DFT results

Task: estimate the DFT (r2SCAN) result for a Zn atom (bonded to 4 O; 3.45 Å from the defect) at an O vacancy (charge 0; the missing O was bonded to 2 In and 2 Zn; nearest metals In at 1.7 Å, Zn at 1.8 Å, In at 2.4 Å, Ga at 3.0 Å and Zn at 3.5 Å) in amorphous InGaZnO$_4$ (a-InGaZnO$_4$) (remark: not checked against measurements; a learned potential made the glass; includes a lasting rearrangement of the glass; with the core hole its sign may differ).
Answer: initial-state Zn 1s core-level binding energy shift relative to the Zn average in the defect-free film 0.23 eV and initial-state Zn 1s core-level binding energy shift relative to the same atom in the defect-free structure -0.12 eV

Q: What does DFT (r2SCAN) give for a Zn atom (neighbours O at 1.94, 1.99 and 2.14 Å; H at 1.58 Å; nearest metal Zn at 2.77 Å; 1.58 Å from the defect) at an O vacancy holding one H (charge -1; as H on metal; the missing O was bonded to 2 In and 2 Zn; nearest metals Zn at 1.8 Å, In at 2.0 Å, Zn at 2.3 Å, In at 2.7 Å and In at 3.7 Å) in amorphous InGaZnO_x (In/Ga/Zn molar ratio 5/1/6) (remark: not checked against measurements; a learned potential made the glass; it may ionize in a larger cell; metals trap two of the electrons, and in HSE06 such forms are almost never as stable as charge +1; without the cell's charged background, about 0.2 eV higher per unit of positive charge; with the core hole its sign may differ)?
A: The initial-state Zn 1s core-level binding energy shift relative to the Zn average in the defect-free film is 0.45 eV and the initial-state Zn 1s core-level binding energy shift relative to the same atom in the defect-free structure is 0.30 eV.

Task: estimate the DFT (r2SCAN) result for a Zn atom (bonded to 4 O; 3.71 Å from the defect) at an O vacancy holding one H (charge -1; as H on metal; the missing O was bonded to 1 Ga and 2 Zn; nearest metals Zn at 1.6 Å, Zn at 1.7 Å, Zn at 2.1 Å, Zn at 2.2 Å and Zn at 3.3 Å) in amorphous InGaZnO_x (In/Ga/Zn molar ratio 1/1/4) (remark: not checked against measurements; a learned potential made the glass; it may ionize in a larger cell; metals trap two of the electrons, and in HSE06 such forms are almost never as stable as charge +1; includes a lasting rearrangement of the glass; without the cell's charged background, about 0.2 eV higher per unit of positive charge; with the core hole its sign may differ).
Answer: initial-state Zn 1s core-level binding energy shift relative to the Zn average in the defect-free film -0.47 eV and initial-state Zn 1s core-level binding energy shift relative to the same atom in the defect-free structure -0.06 eV

Task: estimate the DFT (r2SCAN) result for a Zn atom (bonded to 4 O; 3.23 Å from the defect) at an O vacancy holding one H (charge +1; as H on metal; the missing O was bonded to 3 Ga; nearest metals Ga at 1.7 Å, Ga at 2.0 Å, Ga at 2.7 Å, Zn at 3.2 Å and Zn at 3.2 Å) in Ga-Zn-O in the amorphous phase (Ga:Zn at. ratio 1:1) (remark: not checked against measurements; a learned potential made the glass; without the cell's charged background, about 0.2 eV higher per unit of positive charge; with the core hole its sign may differ).
Answer: initial-state Zn 1s core-level binding energy shift relative to the Zn average in the defect-free film 0.29 eV and initial-state Zn 1s core-level binding energy shift relative to the same atom in the defect-free structure -0.09 eV

Task: estimate the DFT (r2SCAN) result for a Zn atom (bonded to 4 O; 3.31 Å from the defect) at interstitial H (charge +1; as a hydroxyl; nearest metals Zn at 2.3 Å, Ga at 2.4 Å, Zn at 2.7 Å, In at 2.8 Å and Ga at 2.9 Å) in amorphous In-Ga-Zn oxide (In:Ga:Zn = 3:1:2) (remark: not checked against measurements; a learned potential made the glass; without the cell's charged background, about 0.2 eV higher per unit of positive charge; with the core hole its sign may differ).
Answer: initial-state Zn 1s core-level binding energy shift relative to the Zn average in the defect-free film 0.00 eV and initial-state Zn 1s core-level binding energy shift relative to the same atom in the defect-free structure 0.04 eV

Task: estimate the DFT (r2SCAN) result for a Zn atom (bonded to 4 O; 3.75 Å from the defect) at interstitial H (charge -1; as H on metal; nearest metals Zn at 1.7 Å, Ga at 1.7 Å, Zn at 2.8 Å, Zn at 2.9 Å and Ga at 3.1 Å) in amorphous InGaZnO_x (In/Ga/Zn molar ratio 5/1/3) (remark: not checked against measurements; a learned potential made the glass; usually not the lowest form at this charge; includes a lasting rearrangement of the glass; without the cell's charged background, about 0.2 eV higher per unit of positive charge; with the core hole its sign may differ).
Answer: initial-state Zn 1s core-level binding energy shift relative to the Zn average in the defect-free film 0.00 eV and initial-state Zn 1s core-level binding energy shift relative to the same atom in the defect-free structure -0.65 eV

Task: estimate the DFT (r2SCAN) result for a Zn atom (bonded to 4 O; 2.75 Å from the defect) at interstitial H (charge +1; as a hydroxyl; nearest metals Zn at 2.3 Å, Zn at 2.5 Å, In at 2.7 Å, Zn at 2.7 Å and In at 2.9 Å) in In-Zn-O in the amorphous phase (In:Zn at. ratio 1:1) (remark: not checked against measurements; a learned potential made the glass; includes a lasting rearrangement of the glass; without the cell's charged background, about 0.2 eV higher per unit of positive charge; with the core hole its sign may differ).
Answer: initial-state Zn 1s core-level binding energy shift relative to the Zn average in the defect-free film 0.16 eV and initial-state Zn 1s core-level binding energy shift relative to the same atom in the defect-free structure -0.02 eV

Task: estimate the DFT (r2SCAN) result for a Zn atom (bonded to 4 O; 3.77 Å from the defect) at an O vacancy (charge 0; the missing O was bonded to 3 In and 1 Ga; nearest metals Ga at 1.6 Å, In at 1.9 Å, In at 2.4 Å, In at 2.4 Å and Ga at 3.5 Å) in amorphous InGaZnO_x (In/Ga/Zn molar ratio 2/1/2) (remark: not checked against measurements; a learned potential made the glass; with the core hole its sign may differ).
Answer: initial-state Zn 1s core-level binding energy shift relative to the Zn average in the defect-free film -0.05 eV and initial-state Zn 1s core-level binding energy shift relative to the same atom in the defect-free structure -0.01 eV

Task: estimate the DFT (r2SCAN) result for a Zn atom (neighbours O at 1.92, 1.95, 1.98 and 2.02 Å; nearest metal Zn at 2.88 Å) in amorphous In-Ga-Zn oxide (In:Ga:Zn = 1:3:2) (defect-free, quenched sample 3) (remark: not checked against measurements; a learned potential made the glass).
Answer: initial-state Zn 1s core-level binding energy shift relative to the Zn average in the defect-free film 0.04 eV

Task: estimate the DFT (r2SCAN) result for a Zn atom (bonded to 3 O; to 4 O without the defect; 2.32 Å from the defect) at an O vacancy holding one H (charge -1; as H on metal; the missing O was bonded to 1 Ga and 3 Zn; nearest metals Zn at 1.7 Å, Zn at 1.8 Å, Zn at 2.3 Å, Ga at 2.8 Å and In at 3.5 Å) in amorphous InGaZnO_x (In/Ga/Zn molar ratio 1/2/1) (remark: not checked against measurements; a learned potential made the glass; metals trap two of the electrons, and in HSE06 such forms are almost never as stable as charge +1; without the cell's charged background, about 0.2 eV higher per unit of positive charge; with the core hole its sign may differ).
Answer: initial-state Zn 1s core-level binding energy shift relative to the Zn average in the defect-free film 0.77 eV and initial-state Zn 1s core-level binding energy shift relative to the same atom in the defect-free structure 0.79 eV

Task: estimate the DFT (r2SCAN) result for a Zn atom (bonded to 4 O; 3.12 Å from the defect) at an O vacancy (charge 0; the missing O was bonded to 2 In and 1 Ga; nearest metals In at 2.0 Å, In at 2.4 Å, Ga at 2.6 Å, Zn at 3.1 Å and In at 3.8 Å) in amorphous InGaZnO_x (In/Ga/Zn molar ratio 1/1/2) (remark: not checked against measurements; a learned potential made the glass; with the core hole its sign may differ).
Answer: initial-state Zn 1s core-level binding energy shift relative to the Zn average in the defect-free film -0.13 eV and initial-state Zn 1s core-level binding energy shift relative to the same atom in the defect-free structure -0.03 eV

Q: What does DFT (r2SCAN) give for a Zn atom (bonded to 4 O; 2.75 Å from the defect) at interstitial H (charge -1; as H on metal; nearest metals Ga at 1.7 Å, Zn at 1.8 Å, Zn at 2.7 Å, Ga at 3.0 Å and Ga at 3.1 Å) in amorphous InGaZnO_x (In/Ga/Zn molar ratio 2/2/1) (remark: not checked against measurements; a learned potential made the glass; usually not the lowest form at this charge; without the cell's charged background, about 0.2 eV higher per unit of positive charge; with the core hole its sign may differ)?
A: The initial-state Zn 1s core-level binding energy shift relative to the Zn average in the defect-free film is 0.27 eV and the initial-state Zn 1s core-level binding energy shift relative to the same atom in the defect-free structure is 0.03 eV.

Task: estimate the DFT (r2SCAN) result for a Zn atom (bonded to 4 O; 2.11 Å from the defect) at an O vacancy (charge +2; the missing O was bonded to 2 In and 1 Zn; nearest metals Zn at 2.1 Å, In at 2.2 Å, In at 2.3 Å, In at 3.3 Å and Zn at 3.5 Å) in amorphous InGaZnO_x (In/Ga/Zn molar ratio 2/1/3) (remark: not checked against measurements; a learned potential made the glass; without the cell's charged background, about 0.2 eV higher per unit of positive charge; with the core hole its sign may differ).
Answer: initial-state Zn 1s core-level binding energy shift relative to the Zn average in the defect-free film 0.68 eV and initial-state Zn 1s core-level binding energy shift relative to the same atom in the defect-free structure 0.77 eV

Task: estimate the DFT (r2SCAN) result for a Zn atom (bonded to 4 O; 3.34 Å from the defect) at interstitial H (charge +1; as a hydroxyl; nearest metals Zn at 2.4 Å, Zn at 2.5 Å, Zn at 2.6 Å, Zn at 2.8 Å and Zn at 2.9 Å) in amorphous InGaZnO_x (In/Ga/Zn molar ratio 1/3/6) (remark: not checked against measurements; a learned potential made the glass; includes a lasting rearrangement of the glass; without the cell's charged background, about 0.2 eV higher per unit of positive charge; with the core hole its sign may differ).
Answer: initial-state Zn 1s core-level binding energy shift relative to the Zn average in the defect-free film -0.48 eV and initial-state Zn 1s core-level binding energy shift relative to the same atom in the defect-free structure -0.03 eV

Task: estimate the DFT (r2SCAN) result for a Zn atom (bonded to 4 O; 3.92 Å from the defect) at interstitial H (charge +1; as a hydroxyl; nearest metals Ga at 2.4 Å, Zn at 2.5 Å, Zn at 2.6 Å, Ga at 2.8 Å and Zn at 3.1 Å) in Ga-Zn-O in the amorphous phase (Ga:Zn at. ratio 1:2) (remark: not checked against measurements; a learned potential made the glass; without the cell's charged background, about 0.2 eV higher per unit of positive charge; with the core hole its sign may differ).
Answer: initial-state Zn 1s core-level binding energy shift relative to the Zn average in the defect-free film 0.11 eV and initial-state Zn 1s core-level binding energy shift relative to the same atom in the defect-free structure 0.06 eV

Task: estimate the DFT (r2SCAN) result for a Zn atom (bonded to 4 O; 3.66 Å from the defect) at interstitial H (charge +1; as a hydroxyl; nearest metals Zn at 2.2 Å, In at 2.5 Å, In at 2.6 Å, In at 2.7 Å and In at 2.9 Å) in amorphous InGaZnO_x (In/Ga/Zn molar ratio 10/1/1) (remark: not checked against measurements; a learned potential made the glass; without the cell's charged background, about 0.2 eV higher per unit of positive charge; with the core hole its sign may differ).
Answer: initial-state Zn 1s core-level binding energy shift relative to the Zn average in the defect-free film 0.10 eV and initial-state Zn 1s core-level binding energy shift relative to the same atom in the defect-free structure 0.05 eV

Task: estimate the DFT (r2SCAN) result for a Zn atom (with a share of the trapped electrons; neighbours O at 1.95, 2.04 and 2.11 Å; nearest metal Zn at 2.48 Å; 1.89 Å from the defect) at an O vacancy holding one H (charge -1; as H on metal; the missing O was bonded to 1 In and 3 Zn; nearest metals Zn at 1.9 Å, Zn at 2.0 Å, Zn at 2.1 Å, In at 2.1 Å and Zn at 3.0 Å) in In-Zn-O in the amorphous phase (In:Zn at. ratio 1:3) (remark: not checked against measurements; a learned potential made the glass; it may ionize in a larger cell; metals trap two of the electrons, and in HSE06 such forms are almost never as stable as charge +1; without the cell's charged background, about 0.2 eV higher per unit of positive charge; with the core hole its sign may differ).
Answer: initial-state Zn 1s core-level binding energy shift relative to the Zn average in the defect-free film 0.71 eV and initial-state Zn 1s core-level binding energy shift relative to the same atom in the defect-free structure 0.42 eV

Q: What does DFT (r2SCAN) give for a Zn atom (bonded to 4 O; 3.53 Å from the defect) at an O vacancy (charge 0; the missing O was bonded to 1 In and 3 Ga; nearest metals In at 1.8 Å, Ga at 2.0 Å, Ga at 2.3 Å, Ga at 2.3 Å and Zn at 3.5 Å) in amorphous InGaZnO_x (In/Ga/Zn molar ratio 2/3/1) (remark: not checked against measurements; a learned potential made the glass; with the core hole its sign may differ)?
A: The initial-state Zn 1s core-level binding energy shift relative to the Zn average in the defect-free film is 0.24 eV and the initial-state Zn 1s core-level binding energy shift relative to the same atom in the defect-free structure is 0.07 eV.

Task: estimate the DFT (r2SCAN) result for a Zn atom (bonded to 4 O; 2.51 Å from the defect) (the higher in shift of 2 such) at interstitial H (charge -1; as a hydroxyl; nearest metals Zn at 2.5 Å, Zn at 2.5 Å, Zn at 2.6 Å, Zn at 2.6 Å and Zn at 3.1 Å) in Ga-Zn-O in the amorphous phase (Ga:Zn at. ratio 1:5) (remark: not checked against measurements; a learned potential made the glass; metals trap two of the electrons, and in HSE06 such forms are almost never as stable as charge +1; includes a lasting rearrangement of the glass; without the cell's charged background, about 0.2 eV higher per unit of positive charge; with the core hole its sign may differ).
Answer: initial-state Zn 1s core-level binding energy shift relative to the Zn average in the defect-free film 0.43 eV and initial-state Zn 1s core-level binding energy shift relative to the same atom in the defect-free structure 0.29 eV

Task: estimate the DFT (r2SCAN) result for a Zn atom (bonded to 4 O; 2.50 Å from the defect) at an O vacancy holding two H (charge +2; as one H on metal and a hydroxyl; the missing O was bonded to 3 Ga; nearest metals Ga at 1.6 Å, Ga at 2.0 Å, Ga at 2.3 Å, Zn at 3.1 Å and Ga at 3.2 Å) in Ga-Zn-O in the amorphous phase (Ga:Zn at. ratio 2:1) (remark: not checked against measurements; a learned potential made the glass; without the cell's charged background, about 0.2 eV higher per unit of positive charge; with the core hole its sign may differ).
Answer: initial-state Zn 1s core-level binding energy shift relative to the Zn average in the defect-free film 0.82 eV and initial-state Zn 1s core-level binding energy shift relative to the same atom in the defect-free structure 0.92 eV

Q: What does DFT (r2SCAN) give for a Zn atom (bonded to 4 O; 2.39 Å from the defect) at interstitial H (charge -1; as a hydroxyl; nearest metals Zn at 2.3 Å, Zn at 2.4 Å, Zn at 2.4 Å, Zn at 2.5 Å and In at 2.8 Å) in In-Zn-O in the amorphous phase (In:Zn at. ratio 1:5) (remark: not checked against measurements; a learned potential made the glass; it may ionize in a larger cell; metals trap two of the electrons, and in HSE06 such forms are almost never as stable as charge +1; without the cell's charged background, about 0.2 eV higher per unit of positive charge; with the core hole its sign may differ)?
A: The initial-state Zn 1s core-level binding energy shift relative to the Zn average in the defect-free film is 0.08 eV and the initial-state Zn 1s core-level binding energy shift relative to the same atom in the defect-free structure is -0.24 eV.